Simulation summary

Br<sub>4</sub>Cl<sub>2</sub>RuTl<sub>2</sub>(110) surface (C2/m, no. 12) (thickness t = 5.7 Å) was studied in PBEsol, where its electron work function equals 5.83 eV.

A La dopant on a Sr site in NbO<sub>6</sub>Sr<sub>2</sub>V (C2/m, no. 12) (1 of 6 replaced) was studied in PBEsol, where its cell parameter a equals 9.610 Å, its b-axis length equals 5.546 Å, its c-axis lattice parameter equals 5.574 Å, its ⟨d⟩ from the doped site to its 12 NNs equals 2.746 Å and its ΔV/V (per-atom volumes) equals 0.601 %.

Within HSEsol, a neutral vanadium monovacancy in Al<sub>2</sub>NbV (P4/mmm, no. 123) (supercell size: 32 atoms) is found to have an electronic DOS in a window of about ±0.4 eV centered on the Fermi energy of 0.452 states/eV per atom.

The (100) surface of Ca2AsH (P4/nmm) (10.9 Å film) was studied in LDA, where its computed band gap equals 0.92 eV.

Within BLYP, Au<sub>2</sub>Pd<sub>6</sub>Zr(100) surface (C2/m, no. 12) (thickness t = 8.4 Å) is found to have an electronic DOS in a window of about ±0.2 eV centered on the Fermi energy of 0.560 states/eV per atom.

Within HLE17, AgSbH5F (I4mm) is found to have a computed band gap of 0.00 eV.

An As dopant on a Ge site in CdGeRb<sub>2</sub> (Cmcm, no. 63) (1 of 8 replaced) was studied in PBEsol (remark: doubtful), where its substitution energy E<sub>sub</sub> equals -0.80 eV.

The (11-20) surface of RbGaPH (P3m1) (7.9 Å film) was studied in HSE06, where its electron affinity χ equals 1.53 eV.

K<sub>2</sub>PbSeTe (P2<sub>1</sub>/m, no. 11) was studied in HSE06, where its computed smallest direct gap equals 1.834 eV.

Neutral interstitial B in Al<sub>4</sub>BGa<sub>3</sub>N<sub>8</sub> (Cm, no. 8) (supercell size: 48 atoms) was studied in HSE06, where its maximum change in position of a host atom equals 0.764 Å.

Te substituting for As in Cs2In2As2O (C2/m) (1 in 8) was studied in r2SCAN (remark: doubtful: the k-mesh, or the interpolation on it, may be too coarse), where its substitution energy E<sub>sub</sub> equals 0.10 eV.

A sheet of TaMo4Se10 (P1) (1 layer) was studied in r2SCAN, where its electron work function equals 5.60 eV.